{"compound": "zinc zirconium titanium nitride Zn₃ZrTi₂N₆", "space_group": "Cmc2₁", "method": "r²SCANh", "clamped-ion dielectric permittivity ε(∞)": 8.42, "lowest optical phonon frequency ω_opt(Γ) [cm⁻¹]": 58, "highest optical phonon frequency for q → 0 including the nonanalytic term [cm⁻¹]": 764}
{"compound": "calcium vanadium oxide CaVO₃", "space_group": "P2₁/c", "method": "HSE06, on the structure from r²SCAN+U", "clamped-ion dielectric permittivity ε(∞)": 6.01}
{"compound": "bismuth aluminum sulfide BiAl₂S₄", "space_group": "P4/nnc", "method": "r2SCAN meta-GGA", "clamped-ion dielectric permittivity ε(∞)": 5.72, "lowest optical phonon frequency ω_opt(Γ) [cm⁻¹]": 38, "highest optical phonon frequency for q → 0 including the nonanalytic term [cm⁻¹]": 528, "wavenumber of the lowest infrared-active vibration [cm⁻¹]": 72, "Δn(0)": 1.22}
{"compound": "magnesium gallium aluminum carbide Mg₂GaAl₃C₄", "space_group": "P3̄m1", "method": "HSE06 hybrid DFT", "clamped-ion dielectric permittivity ε(∞)": 7.44, "lowest optical phonon frequency ω_opt(Γ) [cm⁻¹]": 153, "highest optical phonon frequency for q → 0 including the nonanalytic term [cm⁻¹]": 829}
{"compound": "lanthanum yttrium gallium oxide La₃YGa₄O₁₂", "space_group": "R3c", "method": "r2SCAN meta-GGA", "clamped-ion dielectric permittivity ε(∞)": 4.54, "lowest optical phonon frequency ω_opt(Γ) [cm⁻¹]": 57, "highest optical phonon frequency for q → 0 including the nonanalytic term [cm⁻¹]": 716, "mean polar phonon frequency [cm⁻¹]": 150}
{"compound": "Cs3Li2ScCl2F6", "space_group": "P-3m1", "method": "r2SCAN meta-GGA", "clamped-ion dielectric permittivity ε(∞)": 2.34, "lowest optical phonon frequency ω_opt(Γ) [cm⁻¹]": -24, "highest optical phonon frequency for q → 0 including the nonanalytic term [cm⁻¹]": 582}
{"compound": "Ir₄Li₅Sc₄Sn₅TiTl", "space_group": "I4̄", "method": "r²SCANh", "clamped-ion dielectric permittivity ε(∞)": 17.77, "lowest optical phonon frequency ω_opt(Γ) [cm⁻¹]": 78, "highest optical phonon frequency for q → 0 including the nonanalytic term [cm⁻¹]": 413}
{"compound": "bismuth niobium oxide Bi₃NbO₇", "space_group": "C222₁", "method": "HSE06 hybrid DFT", "clamped-ion dielectric permittivity ε(∞)": 5.84, "lowest optical phonon frequency ω_opt(Γ) [cm⁻¹]": -165, "highest optical phonon frequency for q → 0 including the nonanalytic term [cm⁻¹]": 851}
{"compound": "potassium yttrium tin sulfide KYSnS₄", "space_group": "P2₁", "method": "HSEsol", "clamped-ion dielectric permittivity ε(∞)": 4.47, "lowest optical phonon frequency ω_opt(Γ) [cm⁻¹]": 52, "highest optical phonon frequency for q → 0 including the nonanalytic term [cm⁻¹]": 421}
{"compound": "hafnium tin sulfide HfSnS₃", "space_group": "Pnma", "method": "HSE06+D3", "clamped-ion dielectric permittivity ε(∞)": 8.25, "lowest optical phonon frequency ω_opt(Γ) [cm⁻¹]": 33, "highest optical phonon frequency for q → 0 including the nonanalytic term [cm⁻¹]": 350}
{"compound": "GeO₄W", "space_group": "Pna2₁", "method": "r²SCANh", "clamped-ion dielectric permittivity ε(∞)": 5.67, "lowest optical phonon frequency ω_opt(Γ) [cm⁻¹]": 50, "highest optical phonon frequency for q → 0 including the nonanalytic term [cm⁻¹]": 1015}
{"compound": "Ga₅H₄LiP₈Zn₂", "space_group": "I4̄m2", "method": "r²SCANh", "clamped-ion dielectric permittivity ε(∞)": 7.80, "lowest optical phonon frequency ω_opt(Γ) [cm⁻¹]": 44, "highest optical phonon frequency for q → 0 including the nonanalytic term [cm⁻¹]": 2523}
{"compound": "cesium lutetium gallium oxide Cs₂LuGaO₄", "space_group": "I4̄", "method": "r²SCANh", "clamped-ion dielectric permittivity ε(∞)": 3.10, "lowest optical phonon frequency ω_opt(Γ) [cm⁻¹]": 48, "highest optical phonon frequency for q → 0 including the nonanalytic term [cm⁻¹]": 787}
{"compound": "orthorhombic LaO₃V", "method": "HSE06, on the structure from r²SCAN+U", "clamped-ion dielectric permittivity ε(∞)": 5.10}
{"compound": "MgAl2GeAs4", "space_group": "I-4", "method": "r²SCANh", "clamped-ion dielectric permittivity ε(∞)": 8.89, "lowest optical phonon frequency ω_opt(Γ) [cm⁻¹]": 90, "highest optical phonon frequency for q → 0 including the nonanalytic term [cm⁻¹]": 379}
{"compound": "ordered Hf₀.₅Ti₀.₅O₂", "space_group": "P2₁/c", "method": "r2SCAN meta-GGA", "clamped-ion dielectric permittivity ε(∞)": 5.22, "lowest optical phonon frequency ω_opt(Γ) [cm⁻¹]": 100, "highest optical phonon frequency for q → 0 including the nonanalytic term [cm⁻¹]": 866, "mean polar phonon frequency [cm⁻¹]": 227, "minimum eigenvalue of the static dielectric tensor": 17.3}
{"compound": "lithium erbium selenide LiErSe₂", "space_group": "R3̄m", "method": "r2SCAN meta-GGA", "clamped-ion dielectric permittivity ε(∞)": 6.03, "lowest optical phonon frequency ω_opt(Γ) [cm⁻¹]": 119, "highest optical phonon frequency for q → 0 including the nonanalytic term [cm⁻¹]": 319, "mean polar phonon frequency [cm⁻¹]": 145}
{"compound": "Hf7SiO16", "space_group": "F-43m", "method": "r2SCAN meta-GGA", "clamped-ion dielectric permittivity ε(∞)": 4.58, "lowest optical phonon frequency ω_opt(Γ) [cm⁻¹]": 56, "highest optical phonon frequency for q → 0 including the nonanalytic term [cm⁻¹]": 827, "mean polar phonon frequency [cm⁻¹]": 205}
{"compound": "beryllium iron fluoride BeFeF₄", "space_group": "Cmcm", "method": "HSE06, on the structure from r²SCAN+rVV10", "clamped-ion dielectric permittivity ε(∞)": 2.08}
{"compound": "orthorhombic CaO₃Ti", "method": "r2SCAN meta-GGA", "clamped-ion dielectric permittivity ε(∞)": 5.64, "lowest optical phonon frequency ω_opt(Γ) [cm⁻¹]": -28, "highest optical phonon frequency for q → 0 including the nonanalytic term [cm⁻¹]": 813, "lab value": "electronic permittivity = 6 (300 K)"}
{"compound": "sodium silver aluminum fluoride Na₁₁AgAl₄F₂₄", "space_group": "R3", "method": "r2SCAN meta-GGA", "clamped-ion dielectric permittivity ε(∞)": 1.89, "lowest optical phonon frequency ω_opt(Γ) [cm⁻¹]": 37, "highest optical phonon frequency for q → 0 including the nonanalytic term [cm⁻¹]": 674, "mean polar phonon frequency [cm⁻¹]": 70}
{"compound": "BaLaO₆ScZr", "space_group": "Pc", "method": "r2SCAN meta-GGA", "clamped-ion dielectric permittivity ε(∞)": 4.57, "lowest optical phonon frequency ω_opt(Γ) [cm⁻¹]": 72, "highest optical phonon frequency for q → 0 including the nonanalytic term [cm⁻¹]": 730, "mean polar phonon frequency [cm⁻¹]": 158}
{"compound": "NaScTi2O6", "space_group": "R-3", "method": "PBE0", "clamped-ion dielectric permittivity ε(∞)": 3.52, "highest optical phonon frequency for q → 0 including the nonanalytic term [cm⁻¹]": 793}
{"compound": "Na3Li2Cu3Ti4O12", "space_group": "Cmcm", "method": "r²SCAN+U", "clamped-ion dielectric permittivity ε(∞)": 4.94, "lowest optical phonon frequency ω_opt(Γ) [cm⁻¹]": 35, "highest optical phonon frequency for q → 0 including the nonanalytic term [cm⁻¹]": 772, "wavenumber of the lowest infrared-active vibration [cm⁻¹]": 141, "Δn(0)": 2.43}
{"compound": "BGeO₃", "space_group": "P2₁/c", "method": "HSE06 hybrid DFT", "clamped-ion dielectric permittivity ε(∞)": 2.47, "lowest optical phonon frequency ω_opt(Γ) [cm⁻¹]": 65, "highest optical phonon frequency for q → 0 including the nonanalytic term [cm⁻¹]": 1438}
{"compound": "BiTaOF6", "space_group": "Aem2", "method": "r²SCANh", "clamped-ion dielectric permittivity ε(∞)": 2.78, "lowest optical phonon frequency ω_opt(Γ) [cm⁻¹]": 26, "highest optical phonon frequency for q → 0 including the nonanalytic term [cm⁻¹]": 986}
{"compound": "barium zinc oxide Ba₂Zn₅O₇", "space_group": "Pmn2₁", "method": "r2SCAN meta-GGA", "clamped-ion dielectric permittivity ε(∞)": 4.20, "lowest optical phonon frequency ω_opt(Γ) [cm⁻¹]": 18, "highest optical phonon frequency for q → 0 including the nonanalytic term [cm⁻¹]": 663, "mean polar phonon frequency [cm⁻¹]": 192}
{"compound": "niobium vanadium oxide NbVO₅", "space_group": "P2₁/c", "method": "r²SCAN+U", "clamped-ion dielectric permittivity ε(∞)": 4.87}
{"compound": "AsGaSi", "space_group": "P2₁2₁2₁", "method": "r²SCANh", "clamped-ion dielectric permittivity ε(∞)": 17.33, "lowest optical phonon frequency ω_opt(Γ) [cm⁻¹]": 64, "highest optical phonon frequency for q → 0 including the nonanalytic term [cm⁻¹]": 403}
{"compound": "Pb3MgS4", "space_group": "I-43m", "method": "r2SCAN meta-GGA", "clamped-ion dielectric permittivity ε(∞)": 10.76, "lowest optical phonon frequency ω_opt(Γ) [cm⁻¹]": 34, "highest optical phonon frequency for q → 0 including the nonanalytic term [cm⁻¹]": 277, "mean polar phonon frequency [cm⁻¹]": 71}
{"compound": "O₁₃STi₅", "space_group": "P1̄", "method": "HSE06 hybrid DFT", "clamped-ion dielectric permittivity ε(∞)": 4.23, "lowest optical phonon frequency ω_opt(Γ) [cm⁻¹]": 49, "highest optical phonon frequency for q → 0 including the nonanalytic term [cm⁻¹]": 1443}
{"compound": "Na6Be3(BO3)4", "space_group": "R3c", "method": "r2SCAN meta-GGA", "clamped-ion dielectric permittivity ε(∞)": 2.28, "lowest optical phonon frequency ω_opt(Γ) [cm⁻¹]": 67, "highest optical phonon frequency for q → 0 including the nonanalytic term [cm⁻¹]": 1396, "mean polar phonon frequency [cm⁻¹]": 206}